Simulation summary

an isolated pair of neutral B and Br atoms, lowest electronic state found, head-on collision, by centre-of-mass energy
functional: scalar-relativistic MP2
remark: not checked against measurements
apsis of the collision at 1000 eV: 0.3589 Å
apsis of the collision at 3000 eV: 0.2143 Å

C (Fd-3m), B on C's site, neutral, 1 unpaired electron, 1e20 defects/cm³
functional: r2SCAN + T-matrix and Boltzmann transport
remark: this method missed its lab check; leaves out scattering by the defect's spin or reorientation; the change in the bonds probably reaches beyond the atoms calculated; rough, as its electronic state depends on the k-points; the force constants are rough; sensitive to a small gap between the defect's levels
lattice thermal conductivity at 300 K with defect scattering from the mass difference only: 2310 W m⁻¹ K⁻¹
κ_lat at 300 K with the defect modeled as a pure force-constant perturbation: 1280 W m⁻¹ K⁻¹

Si, point defect Ir_i, spin state with total moment 0 μB for defect charge +1 and 1 μB for defect charge 0
functional: DD-r2SCAN
remark: the spin is unsure; from an extrapolated curve; such barriers missed their lab check, and real ones can be far lower
classical hole capture barrier at charge 0 from the configuration coordinate diagram: 0.06 eV

hexagonal NbSi2 (niobium silicide) (P6222), freestanding 0.37-nm-thick (10-10)-oriented thin film, 5-atomic-layer slab with two Si-terminated surfaces, each cleaved 0.66 Å above the underlying Si layer
functional: RPBE on rescaled r2SCAN geometries
remark: this method missed its lab check on elements' work functions
WF: 4.48 eV